DFT results

With r²SCAN+rVV10, we obtain for the band of the symmetric Si-O stretch of OH bonded to Si (mixed with the bend of OH bonded to Si; one mode per cell) on silylated amorphous SiO2 at coverages of 2.1 nm⁻² for OSi(CH3)3 and 2.1 nm⁻² for OH (1.5 nm² supercell) (remark: not checked against measurements; one small patch, and a learned potential made the glass) a surface-normal component of the infrared intensity per cell of 0.9 km/mol.